{"compound": "PbHfO4", "space_group": "P2/c", "method": "r²SCAN", "compression modulus [GPa]": 161}
{"compound": "CoRhAl2", "space_group": "Fm-3m, #225", "method": "r2SCAN+rVV10", "shear modulus [GPa]": 104, "Young's modulus E [GPa]": 265}
{"compound": "EuY17Ga5SiO36", "space_group": "Cm", "method": "r²SCAN", "remark": "the magnetic order is undecided", "net magnetization [Bohr magnetons per atom]": 0.12}
{"compound": "CuInSi2P4", "space_group": "I-42m, #121", "system": "(103)-oriented surface", "method": "r2SCAN+rVV10", "surface energy γ [J/m2]": 1.05}